Calculated properties

Crystal	Space group	System	Functional	Remark	Result
second intermediate in the aqueous cleavage of the Si-Sb bond of SiH2(OH)-SbH2 (a cluster model of antimony-doped silicon) by NH2O⁻	-	3 further explicit waters, etchant at 1 mol/L, associative path; at this point: with the bond broken and a new group on the center	B3LYP-D4/C-PCM	-	Si-Sb bond distance (bond to the leaving group) 4.477 Å
I transfer from adsorbed CH3CH2I to the surface, leaving adsorbed C2H5, on Rh(111) already bearing 1.9 MeCp ligands per square nanometer	-	1.57 nm² cell	harmonic transition-state theory on r2SCAN+rVV10//rev-vdW-DF2	the same calculation in rev-vdW-DF2 missed its lab check on clean surfaces' barriers; the slab's lower magnetic state isn't used	log10 k_f(200 °C) in s⁻¹ 9.7; log10 k_f(300 °C) in s⁻¹ 10.3; log10 k_f(400 °C) in s⁻¹ 10.7; log10 k_b (s⁻¹ per site, unit coverages) at 300 °C -2.6
amorphous In2O3	-	O atom (bonded to 4 In; 3.54 Å from the defect) at an O vacancy (charge 0; the missing O was bonded to 3 In; nearest metals In at 1.8 Å, In at 2.0 Å, In at 2.6 Å, In at 3.5 Å and In at 3.8 Å)	r²SCAN	such values missed their lab check; a learned potential made the glass; the structure isn't a minimum in HSE06	¹⁷O quadrupole coupling constant (C_Q) 2.59 MHz; asymmetry parameter η of the electric field gradient tensor 0.74
MgO	Fm-3m, No. 225	Li_Mg center, charge -1, atom: O with 5 Mg at 2.04 to 2.07 Å and 1 Li at 2.16 Å, 2.2 Å from the defect	r²SCAN	-	ground-state q_Bader(O) -1.66 e; Δq_Bader(O) relative to the pristine bulk 0.01 e
the reaction CH3CH2I* → CH3CHI* + H* on Ru(0001) precovered with 2.5 acac per nm²	-	1.59 nm² cell, acac: acetylacetonate	r2SCAN+rVV10//rev-vdW-DF2	not checked against measurements	reaction energy E_rxn, non-interacting separate adsorbates 0.91 eV
reaction Co(acac)3(g) + 2 SiH4(g) → CoSi2(s) + 3 CH3CCH(g) + 6 CO(g) + 17/2 H2(g)	-	acac: acetylacetonate	ωB97M-V with measured sublimation enthalpies and rev-vdW-DF2's formation energy of the solid	this method missed its lab check	ΔH_298K for the reaction 9.43 eV
supported Nb6 cluster on the bare (10-10) facet of ZnO in the wurtzite (B4) structure	-	lowest form found, unreacted with the surface	HSE06+D3(BJ)//r2SCAN+rVV10	the same calculation in r2SCAN+rVV10 missed its lab check; a larger cell may hold a lower, longer shape; rests on an intact structure that is metastable against reacting with the surface; the flat form isn't level	per-atom dissociation energy of the supported cluster into isolated adatoms 1.64 eV; E_b/n relative to isolated gas-phase atoms (positive = bound) 4.92 eV; energy required to break up into separate 4- and 2-atom clusters on the surface 2.10 eV
SrHfO3 perovskite with 1 Zn on Hf sites and 1 oxygen vacancy per 8 f.u.	-	lowest arrangement found, stress-free, space group P1	r2SCAN+rVV10	not checked against measurements	effective coordination number of Hf 5.8; maximum deviation of hafnium from its ideal crystallographic position 0.17 Å; average length of the bonds to zinc 2.047 Å; shortest nearest-neighbour bond length at Zn sites 2.003 Å; effective coordination number of Zn 5; maximum deviation of zinc from its ideal crystallographic position 0.08 Å
monoclinic HfO2	P21/c	In on Hf's site next to Nb on Hf's site, charge 0, atom: Nb with 7 O at 1.88 to 2.27 Å, part of the defect	r²SCAN	-	ground-state q_Bader(Nb) 2.82 e
amorphous LaAlO3	-	one He atom, at one cell's lowest site, centred 2.56 Å from the nearest atom of the undisturbed glass, closest contacts He to O 2.62 Å and He to O 2.62 Å	r2SCAN on r2SCAN+rVV10 geometries	not checked against measurements; a learned potential made the glass	incorporation energy relative to the isolated gas species (negative if bound) 0.23 eV
dissociative electron capture by gaseous CrOF4 to give CrF4 + O⁻	-	-	CCSD(T)//ωB97X-D3(BJ)	not checked against measurements; some of this molecule's thresholds have a large triples correction	thermochemical threshold at 0 K 0.79 eV
amorphous Ga-Zn oxide (Ga:Zn = 1:2)	-	O atom (bonded to 1 Ga and 3 Zn; 3.75 Å from the defect) at an O vacancy holding one H (charge -1; as H on metal; the missing O was bonded to 1 Ga and 3 Zn; nearest metals Ga at 1.7 Å, Zn at 1.9 Å, Zn at 2.1 Å, Zn at 2.3 Å and Ga at 3.5 Å)	r²SCAN	not checked against measurements; a learned potential made the glass; metals trap two of the electrons, and in HSE06 such forms are almost never as stable as charge +1; without the cell's charged background, about 0.2 eV higher per unit of positive charge; with the core hole its sign may differ	initial-state O 1s binding energy relative to the average for oxygen in the defect-free film 0.09 eV; initial-state ΔBE(O 1s) vs. the same atom without the defect -0.36 eV
amorphous In-Ga oxide (In:Ga = 2:1)	-	O atom (bonded to 2 In and 1 Ga; 3.71 Å from the defect) at interstitial H (charge -1; as a hydroxyl; nearest metals Ga at 2.4 Å, In at 2.5 Å, In at 2.7 Å, In at 2.7 Å and In at 2.8 Å)	HSE06 on r2SCAN geometries	such values missed their lab check; a learned potential made the glass; metals trap two of the electrons, and in HSE06 such forms are almost never as stable as charge +1	¹⁷O quadrupole coupling constant (C_Q) -4.49 MHz
ZrSiO4	I41/amd	N on O's site next to P on Si's site, charge -1, spin 1/2, about C1 symmetry, nucleus: Si with 4 O at 1.61 to 1.63 Å, 3.68 Å from the atom with the most spin	PBEsol on HSE06 geometries	this charge is never the stable one	local spin population from Voronoi analysis 0.004 electrons
Dy2O3	Ia-3	Ru on Dy's site, on the 8a site with 6 O neighbours at a mean 2.28 Å	r²SCAN	-	QTAIM charge of the Ru atom with the defect in the +4 charge state 2.31 e; QTAIM charge of the Ru atom with the defect in the +3 charge state 2.23 e; QTAIM charge of the Ru atom with the defect in the +2 charge state 2.12 e; QTAIM charge of the Ru atom with the defect in the +1 charge state 1.84 e; QTAIM charge of the Ru atom with the defect in the 0 charge state 1.49 e; QTAIM charge of the Ru atom with the defect in the -1 charge state 1.06 e
amorphous 4:1:1 indium-gallium-zinc oxide	-	O atom (bonded to 3 In and 1 Zn; 2.71 Å from the defect) at an O vacancy with one H 2.9 Å away (charge -1; as H on metal; the missing O was bonded to 3 In and 1 Zn; the metals nearest to the vacant site are In at 1.9 Å, In at 2.1 Å, Zn at 2.2 Å, In at 2.2 Å and In at 3.6 Å)	HSE06 on r2SCAN geometries	such values missed their lab check; a learned potential made the glass; it may ionize in a larger cell; metals trap two of the electrons, and in HSE06 such forms are almost never as stable as charge +1	¹⁷O quadrupole coupling constant (C_Q) 4.31 MHz
initially bare Cu(111), then modified (added S: 6.1 per nm²)	-	recoil ejection of S from the surface, kick along the outward normal to the S atom, which has 3 S-Cu bonds to the surface and is outermost, 0.66 nm² cell at 0 K	r²SCAN	this method missed its lab check on differences between elements' cohesive energies	unrelaxed removal energy of neutral S (all atoms fixed) 4.32 eV
luzonite Ga0.75Al0.25As	-	Ru_Ga center, an ordered alloy	DD-RSH-CAM	-	ZPL (h⁺ capture at q = -1) 1.11 eV; Franck-Condon shift d_FC for capture of a hole by a center of charge -1 0.21 eV; mean energy of the phonons coupled to hole capture by a centre of charge -1 24 meV; lower-bound Huang-Rhys factor for capture of a hole by the defect with charge -1 9.1; classical hole capture barrier (q = -1) 0.94 eV; peak emission energy E_em for hole capture at charge -1 (if radiative) 0.90 eV
amorphous Zn2SiO4	-	reaction Si-O + NH3 → Si-NH2 + H-O of one molecule with one Si-O bond, at one 1.65 Å bond picked for a low product, with the attacked Si bonded to 4 O, and the leaving O to 1 Si and 2 Zn at angles of 119° and 123° to the bond, at the transition state	r2SCAN+rVV10	a learned potential made the glass; other bonds change too	Si···O separation of the attacked centre and the leaving atom 2.31 Å; Si(attacked)–N(molecule) distance 1.80 Å; distance between the attacking molecule's nitrogen and the transferring hydrogen 1.02 Å; distance of the transferred hydrogen atom from the leaving oxygen atom 1.82 Å
ZrSi2	Cmcm, No. 63	Nb_i center	RPBE on r2SCAN geometries	not checked against measurements	solution energy of Nb relative to bulk Nb 2.41 eV
Ga dangling bond with three N back-bonds plus an added F atom near the interface between Si3N4 and the polar faces of Al0.25Ga0.75N	-	0.6 Å into the Al0.25Ga0.75N from interface 1, the metal face, (0001), of Al0.25Ga0.75N against Si3N4	HSE	one site in one model; the defect moves or rebonds away from this site; the site was built around H, so may be tight; a lower structure may be missing; the passivant also bonds to other atoms; not checked against measurements	dissociation energy to interstitial F 6.0 Å inside the Al0.25Ga0.75N, Fermi level at the bottom of the Al0.25Ga0.75N conduction band 1.86 eV
RuAl	Pm-3m, No. 221	tin atoms randomly occupying aluminum lattice sites, 6.1 per 100 lattice sites, or 12% of the Al sites, atoms at rest, averaged over directions	r2SCAN + Kubo-Greenwood on PBEsol geometries	the extrapolation to zero broadening is over 20% unsure	residual electrical resistivity 1.8 micro-ohm cm; residual resistivity per unit defect concentration 0.29 μΩ cm per % of sites
Si vacancy with N in place of C beside it near the interface of nitrided SiO2 on the polar faces of 4H-SiC	-	3.2 Å into the 4H-SiC from interface 1, the Si face, (0001), of 4H-SiC against nitrided SiO2	TASK	one site in one model; a broken-symmetry spin state; the same calculation in HSE06 missed its lab check	E(0/-1) − E_V in terms of the 4H-SiC valence band edge 1.08 eV
β-phase Ga2O3 (C2/m) doped on Ga sites to As/(As + Ga) = 1.67 at.% (6.3×10²⁰ As atoms/cm³)	-	periodic array of neutral dopants, site beside 6 O, at the undoped r2SCAN lattice, site symmetry m, no spin-orbit coupling	TASK on r2SCAN geometries	not checked against measurements; another form is close in energy, and other methods may prefer it	doping shift ΔE_v of the lowest-energy component of the split VB edge -0.127 eV; spectral weight carried by the lowest component of the split valence band maximum 11 %; E_v(doped) − E_v(undoped) for the second-lowest sublevel of the split edge -0.002 eV; spectral weight carried by the second-lowest component of the split valence band maximum 86 %